DFT results

Nb2 Pd1 Te6 in C2/m, freestanding sheet, 1 layer thick
functional: r²SCAN+D3(BJ)-ATM
enthalpy of formation: -0.39 eV atom⁻¹

Fe1 S6 Ta3 in P6322, Co(Fe), sublattice concentration 1/4
functional: optPBE-vdW
remark: doubtful
net spin magnetic moment per cell: 1.714 μB

Ni1 Ru1 W2, (100) slab, film thickness ca. 8 Å, Miller indices {110} in the underlying tetragonal lattice, Ir substitution at the outermost Ni positions
functional: DFT (PBEsol)
⟨dNN⟩: 2.632 Å
geometric thickness (center to center of the outermost atoms): 5.687 Å
nearest-neighbor distance between a substituted site and the rest of the film: 2.679 Å

NiAl12 in Im-3
functional: MGGAC
average DOS within approximately ±0.4 eV of the Fermi level: 0.364 states/eV per atom

Ge1 Hf1 O8 Si2 in Immm, V(Si)^{×}, 48-atom cell, μi = μi(pure element)
functional: r2SCAN meta-GGA
formation energy: 13.66 eV

Ni5 Yb1 in P6/mmm, Fe(Ni) (8-fold site), sublattice concentration 1/30
functional: PBEsol+SOC
remark: 4f moments left out
average DOS within approximately ±0.4 eV of the Fermi level: 1.395 states/eV per atom
net spin magnetic moment per cell: 14.6 μB
highest spin magnetic moment among all atomic sites: 2.663 μB
maximum absolute local orbital moment: 0.064 μB

Al1 Ge3 Ni4 Y2 in P-4m2
functional: r2SCAN meta-GGA
unit cell dimension a: 4.002 Å
lattice parameter c: 9.831 Å
volumetric mass density: 6.932 g/cm^3
⟨dNN⟩: 2.496 Å
mean nearest-neighbour (NN) distance of aluminum for a coordination number of 4: 2.394 Å

MnAu5Ni6 in Pmm2
functional: r2SCAN meta-GGA
total magnetic moment per atom: 0.59 μB per atom

ordered GaSe0.5S0.5 in R-3m, V(S)^{×}, 32-atom cell, μi = μi(pure element)
functional: r2SCAN meta-GGA
remark: doubtful: it includes the strain energy of another functional's geometry
formation energy: 3.49 eV

rhombohedral BiAlO3, vanadium on the Al site, x_V = 7.14%
functional: r2SCAN meta-GGA
unit cell dimension a: 5.389 Å
lattice parameter c: 13.39 Å
average bond length at the dopant site (6 nearest neighbors): 2.000 Å
per-atom volume change ΔV/V0: 0.829 %

Nb6 Pd1 W1 in I4/mmm, Zr(Nb) (next to 12 Nb, 1 Pd and 1 W), sublattice concentration 1/24
functional: r²SCAN+SOC
average DOS within approximately ±0.4 eV of the Fermi level: 0.815 states/eV per atom

calcium nitride chloride in P63/mmc, Cl(N)^{×}, 32-atom supercell
functional: r2SCAN meta-GGA
mean radial displacement of the defect's first coordination shell (positive outward): 0.214 Å
maximum change in position of a host atom: 0.214 Å